{"compound": "amorphous In-Ga-Zn oxide (In:Ga:Zn = 5:1:6)", "system": "In atom (bonded to 5 O; to 6 O without the defect; 2.40 Å from the defect) at an O vacancy (charge +2; the missing O was bonded to 3 In; nearest metals In at 2.1 Å, In at 2.3 Å, In at 2.4 Å, In at 3.0 Å and In at 3.2 Å)", "method": "r2SCAN", "remark": "not checked against measurements; a learned potential made the glass; without the cell's charged background, about 0.2 eV higher per unit of positive charge; with the core hole its sign may differ", "initial-state In 1s binding-energy shift (relative to its element's mean in the defect-free film) [eV]": 0.40, "initial-state In 1s binding-energy shift (relative to the same atom without the defect) [eV]": 0.77}
{"compound": "gas-phase abstraction reaction Ru(C4H6)(PhEt) + Br → Ru(cyclo[C(CH2CH2)CHCHCHCHCH])(CH2CHCHCH2) + HBr", "system": "PhEt: ethylbenzene", "method": "collision-limit rate theory on PW6B95-D3(BJ)//ωB97X-D3(BJ)", "remark": "not checked against measurements; no saddle was found, and the real rate may be far lower; the pair may be trapped as a complex", "log10 of an upper bound on the rate constant in cm³ molecule⁻¹ s⁻¹ (100 °C, high-pressure limit)": -16.0, "log10 of an upper bound on the rate constant in cm³ molecule⁻¹ s⁻¹ (200 °C, high-pressure limit)": -14.2, "log10 of an upper bound on the rate constant in cm³ molecule⁻¹ s⁻¹ (300 °C, high-pressure limit)": -13.0, "log10 of an upper bound on the rate constant in cm³ molecule⁻¹ s⁻¹ (400 °C, high-pressure limit)": -12.1}
{"compound": "diamond(100)-(2×1), with one H on each dimer atom", "system": "etch step H2O2(g) → H2O (near the surface, with no covalent bond to it) + O (on a further C and a further H), with the surface's C-H parted (the first reaction of H2O2 near the C-C back bond of (*C)2(*CH)CH), 1.01 nm² cell", "method": "transition-state theory on HSE06-D3(BJ)//r²SCAN+rVV10", "remark": "r2SCAN+rVV10 missed its lab check on barriers; another bond may react more easily; its electronic state is in doubt", "log10 of the rate of crossing the barrier in s⁻¹ (from the gas at 1 Torr, per free site, 25 °C)": -24.6, "log10 of the rate of crossing the barrier in s⁻¹ (from the gas at 1 Torr, per free site, 250 °C)": -12.8, "log10 of the rate of crossing the barrier in s⁻¹ (from the gas at 1 Torr, per free site, 600 °C)": -6.2, "log10 of the rate constant of crossing the barrier in s⁻¹ (from the adsorbed state, 25 °C)": -17.5, "log10 of the rate constant of crossing the barrier in s⁻¹ (from the adsorbed state, 250 °C)": -4.9}
{"compound": "H impurity at the bcc W Σ5 (310)[001] symmetric tilt GB", "system": "interstitial site, solute coverage 1.26 atoms/nm²", "method": "PBEsol+SOC + Landauer transport", "remark": "the same calculation in r2SCAN missed its lab check on pure metals' clean boundaries; may not be converged", "specific resistance added to the clean boundary's [fΩ m²]": -0.010, "specific resistance [fΩ m²]": 1.23, "mean electron reflection probability [%]": 49.8, "Landauer conductance per area [×10¹⁵ S/m²]": 0.4044}
{"compound": "amorphous In-Ga-Zn-O (In:Ga:Zn = 3:1:1)", "system": "O atom (bonded to 3 In; 2.37 Å from the defect) at an O vacancy (charge +2; the missing O was bonded to 1 In, 1 Ga and 1 Zn; nearest metals In at 2.1 Å, Ga at 2.1 Å, Zn at 2.4 Å, In at 3.2 Å and Ga at 3.3 Å)", "method": "LAK on r²SCAN geometries", "remark": "such values missed their lab check; a learned potential made the glass", "quadrupole coupling C_Q of ¹⁷O [MHz]": 4.60}
{"compound": "oxidation by aqueous ClO⁻ of the Si-Si back bond of SiH-Si at a corner of an H-capped Si10 cluster ((111) model)", "system": "3 additional explicit water molecules, 1 M etchant, stepwise oxidation", "method": "ωB97M-V/C-PCM//B3LYP-D4", "remark": "this method missed its lab check", "Gibbs energy of the reactant complex relative to the separated reactants (25 °C) [kJ/mol]": 39.0, "Gibbs energy of the first transition state relative to the separated reactants (Si-O forms, 25 °C) [kJ/mol]": 42.6, "Gibbs energy of the intermediate relative to the separated reactants (with the bond whole, 25 °C) [kJ/mol]": 36.3, "Gibbs energy of the second transition state relative to the separated reactants (Si-O forms, Si-Si breaks and O-Cl breaks, 25 °C) [kJ/mol]": 58.2, "Gibbs energy of the product complex relative to the separated reactants (25 °C) [kJ/mol]": -423.0}
{"compound": "galena (lead(II) sulfide)", "space_group": "Fm-3m, cubic", "system": "interstitial Si, each chemical potential set to the energy per atom of the pure element", "method": "r²SCAN+rVV10 with HSE06 band edges", "remark": "a lower state may be missing; not checked against measurements", "formation energy with Fermi level in mid gap [eV]": 1.31, "most stable charge with Fermi level in mid gap [e]": 4}
{"compound": "aqueous oxidation of the Si-C bond in Si(OH)2F-CH2SiH3, a cluster model of SiC or SiCO, by H2O2", "system": "3 additional explicit water molecules, 1 M etchant, stepwise oxidation", "method": "r²SCAN-D4/SMD//B3LYP-D4", "remark": "this method missed its lab check", "Gibbs energy of the reactant complex relative to the separated reactants (25 °C) [kJ/mol]": 14.4, "Gibbs energy of the intermediate relative to the separated reactants (adduct, 25 °C) [kJ/mol]": 53.6, "Gibbs energy of the second transition state relative to the separated reactants (C-O forms, Si-C breaks, O-O breaks and H transfer, 25 °C) [kJ/mol]": 90.6, "Gibbs energy of the product complex relative to the separated reactants (25 °C) [kJ/mol]": -296.4}
{"compound": "clean (111) surface of platinum", "system": "Al atom (in C4H10AlO; bonded to O and C, and to 2 Pt of the surface) of the adsorbed product of the step AlMe2(OiPr) → AlMe(OiPr)* + Me*, adsorbate coverage of 0.94 per nm²", "method": "RPBE ΔSCF on r²SCAN+rVV10 geometries", "remark": "not checked against measurements; the program warned about the relaxation's electronic state; the product may have lower forms", "core-level Al 2p3/2 binding-energy shift (relative to Al bonded to O and 2 C in gaseous AlMe2(OiPr), after adding the adsorbate-free surface's work function) [eV]": -1.33}
{"compound": "(111) face of bare rhodium", "system": "ordered monolayer of the phosphonic acid C11H26NO3P (R-PO(OH)2 → RPO3H* + ½ H2, R = 11-aminoundecyl), 3.22 molecules/nm², 1 per cell", "method": "r²SCAN+rVV10 on rev-vdW-DF2 geometries", "remark": "this kind of calculation missed its lab check; such changes were mostly too negative", "change in work function on coating [eV]": -1.92}
{"compound": "MgSiO3 in the amorphous state", "system": "reaction Mg-O + NH3 → Mg-NH2 + H-O of one molecule with one Mg-O bond, bond length 1.96 Å (representative site), attacked Mg bonded to 4 O, leaving O bonded to 1 Si and 3 Mg, angles to the bond 90°, 95° and 156°, precursor state with the molecule alongside", "method": "r²SCAN+rVV10", "remark": "a learned potential made the glass; other bonds change too", "Bader charge of the attacked Mg [e]": 1.70, "Bader charge of the leaving O [e]": -1.60, "Bader charge of the molecule's N [e]": -1.46, "Bader charge of the transferred H [e]": 0.47}
{"compound": "the gas-phase dissociative electron attachment e⁻ + CrO2(OH)(OiPr) → CrO2(OiPr)⁻ + OH", "method": "B2GP-PLYP-D3(BJ)//ωB97X-D3(BJ)", "remark": "not checked against measurements; the double hybrid and the other functionals disagree", "thermochemical threshold energy at 0 K [eV]": 2.54}
{"compound": "c-boron nitride", "system": "substitutional C on the N site adjacent to substitutional C on the N site, charge -1, spin 1/2, about C2v symmetry, nucleus: C with 4 B at 1.56 to 1.62 Å, part of the defect and with the most spin, mean of 2 alike", "method": "HSE06", "isotropic ¹³C hyperfine coupling a [MHz]": 32.0, "axial ¹³C hyperfine coupling b (A∥ = a + 2b) [MHz]": 31.0, "net spin on the atom (in its Voronoi cell) [electrons]": 0.250, "net s spin on the atom (in its PAW sphere) [electrons]": 0.010, "net p spin on the atom (in its PAW sphere) [electrons]": 0.170}
{"compound": "tetragonal rutile tin dioxide", "system": "substitutional In on the Sn site adjacent to substitutional N on the O site, charge +3, spin 1/2, about C1 symmetry, nucleus: Sn with 6 O at 2.00 to 2.24 Å, 3.16 Å from the atom with the most spin", "method": "DD-PBE0 on HSE06 geometries", "remark": "the isotropic part lacks core polarization", "isotropic ¹¹⁹Sn hyperfine coupling a [MHz]": -198, "axial ¹¹⁹Sn hyperfine coupling b (A∥ = a + 2b) [MHz]": -16.9}
{"compound": "Na2Si2O5 in the amorphous state", "system": "one N2 molecule, guest stationary in the most stable position of one cell, its centre 2.85 Å from the nearest atom of the empty glass, nearest guest–host pair N–Na at 2.45 Å", "method": "r²SCAN+rVV10", "remark": "a learned potential made the glass", "harmonic wavenumber of the guest with the glass held still (highest mode) [cm-1]": 2490, "harmonic wavenumber of the guest with the glass held still (2nd highest mode) [cm-1]": 230, "harmonic wavenumber of the guest with the glass held still (3rd highest mode) [cm-1]": 180, "harmonic wavenumber of the guest with the glass held still (4th highest mode) [cm-1]": 170, "harmonic wavenumber of the guest with the glass held still (5th highest mode) [cm-1]": 130, "harmonic wavenumber of the guest with the glass held still (6th highest mode) [cm-1]": 80}
{"compound": "gas-phase oxidative addition Mo(EtCp)2 + Si2H6 → Mo(EtCp)2(SiH3)2", "method": "ωB97X-D3(BJ)", "Hirshfeld charge on the Mo in the first reactant [e]": 0.36, "Si-Si distance (reacting bond in the second reactant) [Å]": 2.33, "Si-Si Mayer bond order (reacting bond in the second reactant)": 0.95, "Hirshfeld charge on the Si at the reaction site in the second reactant [e]": 0.2}